DFT results

## InGa3S4 (P3m1)
r²SCAN+D3(BJ) results
remark: doubtful
electron band mass: 0.52 mₑ

## Sn2Ge3Si3 (P3m1)
RPBE results
formation energy per atom: 0.12 eV atom⁻¹

## layered lithium nickel oxide (R-3m)
DFT (PBE) results
length of lattice vector a: 2.895 Å
cell parameter along the c axis: 14.19 Å
D_calc: 4.721 g/cm3
mean NN distance: 2.012 Å
experimental value: a = 2.878, c = 14.19 Å (α-NaFeO2 type), density = 4.8 g/cm³ (layered, theoretical (crystallographic) density)

## GeSSe (P3m1)
PET-OMat-S+D3(BJ) (machine-learned potential) results
atomic volume: 21.2 Å³/atom